When an O vacancy holding one H (charge 0; as H on metal; the missing O was bonded to 3 In and 1 Ga; nearest metals Ga at 1.7 Å, In at 2.2 Å, In at 2.7 Å, In at 2.8 Å and Ga at 3.5 Å) in amorphous In-Ga oxide (In:Ga = 1:1) is calculated with HSE06 hybrid DFT (remark: not checked against measurements; a learned potential made the glass), the energy relative to the mean of the two neighbouring charge states (positive if this form is never stable) is 1.78 eV.
When interstitial H (charge 0; as H on metal; nearest metals Zn at 1.8 Å, In at 2.4 Å, Ga at 2.7 Å, In at 3.0 Å and Ga at 3.1 Å) in non-crystalline In–Ga–Zn oxide with [In]:[Ga]:[Zn] = 10:1:1 is calculated with HSE06 hybrid DFT (remark: not checked against measurements; a learned potential made the glass), the energy relative to the mean of the two neighbouring charge states (positive if this form is never stable, counting only the hydride at -1) is 2.44 eV.
When an O vacancy holding one H (charge 0; as H on metal; the missing O was bonded to 2 In and 2 Zn; nearest metals Zn at 1.8 Å, Zn at 2.1 Å, In at 2.5 Å, In at 2.8 Å and In at 3.1 Å) in amorphous ternary oxide containing indium and zinc in a mole ratio of 2 to 1 is calculated with HSE06 hybrid DFT (remark: not checked against measurements; a learned potential made the glass; it may ionize in a larger cell), the energy relative to the mean of the two neighbouring charge states (positive if this form is never stable) is 1.82 eV.
We ran HSE06 hybrid DFT on interstitial H (charge 0; as H on metal; nearest metals Zn at 1.9 Å, Ga at 2.2 Å, Ga at 2.8 Å, Ga at 2.9 Å and Ga at 3.0 Å) in amorphous ternary oxide containing gallium and zinc in a mole ratio of 5 to 1 (remark: not checked against measurements; a learned potential made the glass) and found that its energy relative to the mean of the two neighbouring charge states (positive if this form is never stable, counting only the hydride at -1) is 2.30 eV.